DFT results

Formula, Symmetry, Case, Theory, Remark, Result
migration of atomic hydrogen out toward the stepped (101̄5) face of ruthenium, -, "9.9 H atoms per nm² adsorbed (10 per cell), weakest-bound atom only, from its most stable site no deeper than 2.15 Å to the most stable adsorption site, remaining H left on the surface, over-the-barrier only", rev-vdW-DF2 + harmonic transition-state theory, not checked against measurements, log10 of the rate coefficient in 1/s at 200 °C 8.8; log10 of the rate coefficient in 1/s at 300 °C 9.6; log10 of the rate coefficient in 1/s at 400 °C 10.1
the reaction AlH(CH3)2* → Al(CH3)2* + H* on Al/Ni-terminated NiAl(110) precovered with 2.4 dmap per nm², -, "1.64 nm² cell, dmap: 1-dimethylamino-2-propoxide", harmonic transition-state theory on r2SCAN+rVV10//rev-vdW-DF2, "the same calculation in rev-vdW-DF2 missed its lab check on clean surfaces' barriers; the layer rearranges into a higher form than its reference, and a lower one may exist; an adsorbed state may be short-lived; the layer has a lower arrangement that the search missed; only an estimate, as no saddle converged", log₁₀ of the forward rate constant kf (s⁻¹) at 200 °C 13.0; log₁₀ of the forward rate constant kf (s⁻¹) at 300 °C 13.0; log₁₀ of the forward rate constant kf (s⁻¹) at 400 °C 12.9
single Sn atom adsorbed at a close-packed step of W(110), -, -, RPBE, -, "adsorption energy difference between the foot of the step and the terrace (step minus terrace, negative if the step is favored) -0.512 eV"
V2AlC, P63/mmc, interstitial Li, r2SCAN, not checked against measurements, Li defect formation energy (reference: elemental bulk Li) 2.73 eV
a free-standing (100) film of 6 cation layers cut from body-centred tetragonal (P42/mnm) AlN, -, "indexed on a 5.3 × 5.3 × 3.1 Å cell, 2×1 cell, with 2 HF taken up on each face per 33 Å² cell", PBEsol on r2SCAN+rVV10 geometries, not checked against measurements; sensitive to the arrangement of H, magnitude of the vacuum potential step across the slab 0.00 eV
"dehydrated a-SiO₂ (strained, exposed Si sites, 1.4 free OH nm⁻²)", -, "C atom (bonded to H, 2 C and Hf; one of 10 alike) of intact adsorbed HfCp2Me2, adsorbed at a surface density of 0.69 × 10¹⁴ per cm²", r2SCAN+rVV10, "one small patch, and a learned potential made the glass; the surface is metastable, as it has a lower form; partly dissociated, with a bond stretched by over 18%; at best metastable, as a reacted form is lower", C-H bond distance 1.08 Å; C-C bond distance 1.42 Å; C-Hf bond distance 2.44 Å; vertical offset Δz from the highest non-H atom of the pre-adsorption surface 3.1 Å
surface reaction Ta(CH₃)₃Cl₂_ad → Ta(CH₂)(CH₃)₂Cl₂_ad + H_ad on Si-terminated TaSi₂(101̄2) in the presence of 17.7 coadsorbed Ta per nm², -, 1.53 nm² surface supercell, rev-vdW-DF2, this method missed its lab check on clean surfaces' barriers; the surface itself rearranges; it may split as it lands; the layer has a lower arrangement that the search missed, "ETS − EIS, with the adsorbed reactant as initial state 0.53 eV"
gas-phase PdF(CF3COCHCOCF3) → PdF + CF3COCHCOCF3, -, hfac: hexafluoroacetylacetonato, r2SCAN-D4//ωB97X-D3(BJ), not checked against measurements, bond dissociation energy at 0 K 3.28 eV
amorphous indium gallium zinc oxide with an atomic ratio of In:Ga:Zn = 2:1:2, -, "In atom (with a share of the trapped electrons; neighbours O at 2.11, 2.17, 2.22 and 2.31 Å; nearest metal In at 2.84 Å; 2.1 Å from the defect) at an O vacancy with one H 2.9 Å away (charge -1; as H on metal; the missing O was bonded to 2 Ga and 1 Zn; the metals nearest to the vacant site are In at 2.1 Å, In at 2.1 Å, Zn at 2.2 Å, Zn at 3.3 Å and Ga at 3.4 Å)", r2SCAN ΔSCF, "not checked against measurements; a learned potential made the glass; it may ionize in a larger cell; metals trap two of the electrons, and in HSE06 such forms are almost never as stable as charge +1; includes a lasting rearrangement of the glass; without the cell's charged background, about 0.2 eV higher per unit of positive charge", "In 3d chemical shift in binding energy, referenced to the average of all In sites in the defect-free film -0.25 eV"
the gas-phase dissociative electron attachment e⁻ + Pd(OH)(hfac) → Pd(OH)⁻ + hfac, -, hfac: hexafluoroacetylacetonato, PBE0-D3(BJ)//ωB97X-D3(BJ), not checked against measurements, "Eth (thermochemical, 0 K) 1.78 eV"
HfO₂ (hafnium(IV) oxide), "Pca2₁, no. 29", "pair made of a substitutional magnesium impurity at the hafnium site and a substitutional lanthanum impurity at the hafnium site, charge 0, spin 1/2, about C1 symmetry, nucleus: O with 3 Hf at 2.05 to 2.24 Å, 2.48 Å from the atom with the most spin", HSE06, the electron may be partly the host's own, Fermi contact hyperfine coupling a_iso of ¹⁷O -23.7 MHz; A_dip(¹⁷O) (A∥ = A_iso + 2A_dip) -19.7 MHz; ¹⁷O quadrupole coupling constant 2.20 MHz; asymmetry parameter of the electric-field-gradient (EFG) tensor 0.84; spin density integrated over the atom's Voronoi cell 0.114 electrons; net s-electron spin within the atom's projector augmented-wave sphere 0.004 electrons
amorphous carbon-doped silicon oxide (SiCOH) with a methyl/Si molar ratio of one third (represented by Si₃₀C₁₀O₅₅H₃₀), -, "reaction Si-O + CH3OH → Si-OCH3 + H-O of one molecule with one Si-O bond, pre-reaction complex at one 1.63 Å bond chosen for a low-energy transition state, attacked Si bonded to 4 O, leaving O bonded to 2 Si, Si–O–Si angle 126°", r2SCAN+rVV10, the glass is a bond-switching model, distance of the departing oxygen atom from the attacked silicon atom 1.63 Å; internuclear distance r between the attacked silicon and the oxygen of the attacking molecule 5.62 Å; separation between the incoming molecule's O and the transferred H 0.97 Å; internuclear distance r from the migrating H to the leaving-group O 5.92 Å